Computed values

| compound | space group | case | functional | remark | result |
|---|---|---|---|---|---|
| antipolar orthorhombic (Pbca) HfO2 with Sc on 6.25% of the cation sites and compensating vacancies on 1.56% of the O sites | - | clamped to the polar phase's (111) plane at +3% biaxial strain, in its own lowest orientation, one quasi-random Hf30Sc2O63 cell | DFT-LDA | not checked against measurements | energy relative to the polar orthorhombic Pca2_1 film 5.7 meV per formula unit |
| ordered Mg0.125Zn0.875Se | F-43m | Pb_Zn defect, an ordered alloy, on the 4b site with 4 Se neighbours at a mean 2.47 Å, with the pure elements as reservoirs | r²SCAN with HSE06 band edges | not checked against measurements | formation energy with the Fermi level at midgap 1.65 eV; equilibrium charge state for a mid-gap Fermi level 0.00 e |
| BP (F-43m) with a substitutional germanium concentration of 2.7×10²¹ cm⁻³ (6.25% of the phosphorus sublattice) | - | periodic array of neutral dopants, at the undoped r2SCAN lattice, no spin-orbit coupling | LAK on r²SCAN geometries | not checked against measurements; the Fermi level is uncertain | depth of the Fermi level below the VBM 0.483 eV; Fermi level position below the conduction band minimum 2.071 eV |
| Ge–O bond cleavage in Ge(OH)3-OGe(OH)3 (a cluster model of GeO2) by H3PO4 in aqueous solution | - | 6 further explicit waters, etchant at 1 mol/L, associative path | PBE0-D3(BJ)/SMD//B3LYP-D4 | this method missed its lab check | ΔGRC relative to isolated reactants (T = 25 °C) 6.7 kJ/mol; ΔG of TS1 for Ge-O bond formation at 25 °C with respect to the separate reactants 37.3 kJ/mol; free energy of intermediate 1 (adduct) at 25 °C with respect to the separated reactants 28.9 kJ/mol; ΔG of the second intermediate vs. separated reactants (adduct, 25 °C) 26.4 kJ/mol; free energy of the product complex with respect to the isolated reactants at 25 °C 0.2 kJ/mol |
| one Re atom on unsupported 1T-PtSe2 monolayer with one missing Pt atom | - | at the transition state for passing through | r²SCAN+rVV10 | the top is a crossing of two electronic states | signed height from the midplane of the layer, positive above 2.27 Å; QTAIM charge of Re 0.66 e; Re magnetic moment (Hirshfeld) 1.10 μB; net spin moment 1 μB; closest Re–Se distance 2.28 Å; closest Re–Pt distance 2.70 Å |
| gallium arsenide | - | (Ga_As + Ga_As) complex, charge 0, spin 1, about Cs symmetry | r²SCAN on HSE06 geometries | the ground state is unsure | net unpaired spin on all arsenic atoms combined 0.79 electrons; net unpaired spin on all gallium atoms combined 1.21 electrons |
| Zn2SnO4 (P4122) with Sb at 3.1×10²¹ cm⁻³ on 25% of Sn sites | - | periodic array of neutral dopants, at the undoped r2SCAN lattice | r2SCAN meta-GGA | the same calculation in HSE06 missed its lab check | SOC-induced change in the optical effective mass (undoped host, rigid-band approximation, same electron concentration) 0.0 % |
| fluorinated monoclinic HfO2(-111), with 18.3 F per nm² | - | surface Hf atom (bonded to 4 F and 4 O; 2.3 Å below the adsorbate-free surface's top heavy atom) beside intact adsorbed AlMe2Cl, coverage 0.76 per nm² | PBEsol ΔSCF on r²SCAN+rVV10 geometries | its lab check passed, but had no case like this; the surface is metastable, as it has a lower form; its calibration, in a metal, may not carry over; a bond of the surface opens; less sure, as electrons probably drifted into a level that the hole pulls down; less sure for a transition metal in a compound | Hf 4f7/2 core-level binding energy (CLBE, from the surface's pre-adsorption vacuum level, aligned to one measured peak) 24.44 eV |
| gaseous P(NHtBu)2 | - | name: bis(tert-butylamido)phosphorus | ωB97M-V//ωB97X-D3(BJ) | not checked against measurements | AEA 0.64 eV |
| gaseous Ni(CO)3(PMe3) | - | name: tricarbonyl(trimethylphosphine)nickel | G0W0@ωB97X-D3(BJ)//ωB97X-D3(BJ) | not checked against measurements | binding energy of occupied level 1 counted down from the HOMO, degenerate levels counted once 7.5 eV; binding energy of occupied level 2 counted down from the HOMO, degenerate levels counted once 7.7 eV; binding energy of occupied level 3 counted down from the HOMO, degenerate levels counted once 8.6 eV; binding energy of occupied level 4 counted down from the HOMO, degenerate levels counted once 10.4 eV; binding energy of occupied level 5 counted down from the HOMO, degenerate levels counted once 12.3 eV; binding energy of occupied level 6 counted down from the HOMO, degenerate levels counted once 14.1 eV |
| anatase TiO2 | I41/amd | Mg on Ti's site, net spin 2 μB at charge +2 and 1 μB at charge +1 | DD-r²SCAN | the same atoms are lower as another defect; the host itself traps this carrier about as well | E(+2/+1) - E_VBM 0.79 eV; E_CBM - E(+2/+1) 3.18 eV |
| aqueous cleavage of the Si-Si bond of Si(NH2)3-SiH3 (a cluster model of silicon-rich nitride) by F⁻ | - | 3 further explicit waters, etchant at 1 mol/L, associative path | ωB97M-V/SMD//B3LYP-D4 | this method missed its lab check | electronic energy of the reactant complex relative to the isolated reactants -43.8 kJ/mol; electronic energy ΔE of the first TS (formation of the silicon-fluorine bond) with the isolated reactants as zero -17.5 kJ/mol; electronic energy of formation of the first intermediate (adduct) from the isolated reactants -40.5 kJ/mol; E_elec of the Si–Si cleavage transition state TS2 relative to the sum of the isolated reactant energies -10.6 kJ/mol; Eel(INT2, bond cleaved, new group on the center) − Eel(separated reactants) -42.9 kJ/mol; ΔE(TS3, H transfer) relative to isolated reactants -6.4 kJ/mol |
| alpha-quartz SiO2 | P3221 | Cd on Si's site, charge +2, spin 2, about C2 symmetry, nucleus: Cd with 4 O at 2.12 to 2.13 Å, part of the defect, 2.12 Å from the atom with the most spin | r²SCAN on HSE06 geometries | a lower, rearranged state exists; the ground state is unsure | Voronoi spin population of the atom 0.024 electrons |
| B3-type GaN with cation-site occupancies of 4.17% Li and 8.33% Ti | - | stress-free, one quasi-random Ga42Ti4Li2N48 cell | GGA-PBEsol | not checked against measurements | cell length a 4.508 Å |
| indium phosphide | F-43m | Bi on P's site at the P core of the 90° Shockley partial, Burgers vector 1/6⟨112⟩, line along ⟨110⟩, glide plane (111), core structure: glide set, with the double-period reconstruction, one defect per 16.7 Å of line | HSE06 on r²SCAN geometries | the same calculation in r2SCAN missed its lab check in Si | defect–dislocation binding energy for q = 0, positive for attraction 0.53 eV |
| ZrSiO4 | I41/amd | La on Zr's site, charge +1, spin 1, about C1 symmetry, nucleus: O with 1 Si at 1.68 Å, 1 Zr at 2.23 Å and 1 La at 2.60 Å, 5.15 Å from the atom with the most spin | HSE06 hybrid DFT | the defect's images may have set the spin's place | principal component of A(¹⁷O) with the smallest absolute value 12.3 MHz; ¹⁷O A-tensor eigenvalue of intermediate magnitude 13.0 MHz; principal component of A(¹⁷O) with the largest absolute value -113 MHz; core-polarization contribution to the ¹⁷O isotropic hyperfine coupling constant 35.4 MHz |
| a single Zn adatom on Ag(100) | - | - | RPBE | the same calculation in r2SCAN+rVV10 missed its lab check on barriers | Ea for hopping along the fast-diffusion direction 0.219 eV; energy barrier for the exchange mechanism with a surface atom 0.323 eV |
| Al(Me-amd)(C2H5) adsorbed on Al/Ru-terminated RuAl(110) | - | Me-amd: N,N'-dimethylacetamidinate | r²SCAN+rVV10//rev-vdW-DF2 | the same calculation in rev-vdW-DF2 missed its lab check; the slab's lower magnetic state isn't used | reaction energy to form it from solid aluminum and gaseous CH4, NH3 and H2 3.10 eV |
| reaction RuCp2* → Ru(Cp)* + (Cp)* on Ru(10-15) precovered with 8.9 CO per nm² | - | 1.69 nm² cell | RPBE//rev-vdW-DF2 | the saddle has no imaginary mode on a rigid slab | TS energy shift, covered minus clean surface, gas-referenced 4.38 eV |
| amorphous Ga2O3 | - | Ga atom (bonded to 4 O; 3.96 Å from the defect) at an O vacancy (charge 0; the missing O was bonded to 4 Ga; nearest metals Ga at 1.2 Å, Ga at 1.7 Å, Ga at 2.2 Å, Ga at 2.5 Å and Ga at 3.5 Å) | r2SCAN meta-GGA | such values missed their lab check; a learned potential made the glass | ⁷¹Ga C_Q 10.9 MHz; asymmetry parameter of the nuclear quadrupole interaction 0.22 |
| near-interfacial oxygen vacancy in the SiO2/Si(001) system | - | 3.1 Å into the amorphous SiO2 from interface 2, at a site bonded to 2 Si | HSE06 hybrid DFT | one site in one model; one charge is only metastable; its rebonding leaves an atom further out short of a bond; the defect moves or rebonds away from this site; this method missed its lab check | ε(0/-2) − E_VBM, a-SiO2 6.37 eV; Ec − E(0/-2), amorphous SiO2 1.10 eV; ε(-1/-2) − E_VBM, Si 2.30 eV; depth of the (-1/-2) transition level below the Si conduction band edge -1.17 eV; ε(-1/-2) − E_VBM, a-SiO2 6.10 eV; Ec − E(-1/-2), amorphous SiO2 1.37 eV |
| gaseous Co(SiCl3)(CO)3 | - | name: tricarbonyl(trichlorosilyl)cobalt | G0W0@ωB97X-D3(BJ)//ωB97X-D3(BJ) | not checked against measurements | binding energy of occupied level 13 counted down from the HOMO, degenerate levels counted once 15.3 eV; binding energy of occupied level 14 counted down from the HOMO, degenerate levels counted once 16.1 eV; binding energy of occupied level 15 counted down from the HOMO, degenerate levels counted once 16.2 eV; binding energy of occupied level 16 counted down from the HOMO, degenerate levels counted once 16.8 eV; binding energy of occupied level 17 counted down from the HOMO, degenerate levels counted once 17.8 eV; binding energy of occupied level 18 counted down from the HOMO, degenerate levels counted once 19.2 eV |
| reactant adduct in the vapor-phase ligand-exchange step IrCl(CO)3 + Al(C2H5)3 → Ir(C2H5)(CO)3 + Al(C2H5)2Cl | - | singlet | PW6B95-D3(BJ)//ωB97X-D3(BJ) | not checked against measurements | relative enthalpy ΔH at 298 K (isolated reactants taken as zero) -62.5 kJ/mol |
| InGaZnO4 (R3m) with Ti on 25% of the Zn sites (3.1×10²¹ cm⁻³) | - | crystal with Ga and Zn in separate layers, periodic array of neutral dopants, at the undoped r2SCAN lattice, site symmetry m, no spin-orbit coupling | LAK on r²SCAN geometries | not checked against measurements; another form is close in energy, and other methods may prefer it | Ω_cell × rms electron–dopant matrix element Mkk′ for k and k′ 1.12 Å⁻¹ apart at 2.69 eV from the band edge 4 eV Å³ |